{"compound": "CsNbCl6", "space_group": "R-3", "method": "PET-MAD-S 1.6 (machine-learned potential)", "polycrystalline shear modulus in the Voigt-Reuss-Hill approximation [GPa]": 6.56, "polycrystalline Young's modulus (Hill) [GPa]": 16.52, "elastic modulus C11 [GPa]": 20.30, "elastic modulus C12 [GPa]": 6.57, "elastic modulus C13 [GPa]": 5.55, "elastic modulus C33 [GPa]": 27.61}
{"compound": "CaNi3ZnAl", "space_group": "P2/m", "method": "DFT (LDA)", "DOS within ~0.2 eV of EF [states/eV per atom]": 0.555}
{"compound": "Ca4PbO5", "space_group": "I4/m, no. 87", "method": "DFT (LDA)", "remark": "doubtful: it includes the strain energy of another functional's geometry", "formation energy from the elements [eV per atom]": -2.86}
{"compound": "Ag2CdGeSe2Te2", "space_group": "Fmm2, no. 42", "method": "DFT-PBEsol", "lowest optical phonon frequency at Γ (imaginary shown as negative) [cm-1]": 22.10}
{"compound": "BaSr3Co2Pd2N2", "space_group": "Fmmm, no. 69", "system": "-0.5% equibiaxial strain in (010)", "method": "r²SCAN+SOC", "DOS within ~0.2 eV of EF [states/eV per atom]": 0.399, "E_strained − E_unstrained [meV per atom]": 0.685, "mean in-plane stress (negative in compression) [GPa]": -1.046}
{"compound": "Bi2CrAlO6", "space_group": "R3", "method": "AM05", "highest spin magnetic moment among all atomic sites [μB]": 2.720}
{"compound": "Ga3Al5As4P4", "space_group": "R3m, no. 160", "method": "PET-OMAD-S (machine-learned potential)", "lowest optical phonon frequency at Γ (imaginary shown as negative) [cm-1]": 34.68, "orientation-averaged phonon thermal conductivity at 300 K [W/m·K]": 23.71, "phonon thermal conductivity perpendicular to the c-axis at 300 K [W/m·K]": 28.94, "lattice contribution to the c-axis thermal conductivity at 300 K [W/m·K]": 13.24, "mean κ_lat of the monoisotopic crystal at T = 300 K [W/m·K]": 23.93}
{"compound": "SiO2 (silica)", "space_group": "I41/amd, no. 141", "system": "lattice parameters set to GeO2 values", "method": "rigid-ion Morse (force field)", "lowest optical phonon frequency at Γ (imaginary shown as negative) [cm-1]": 119.2}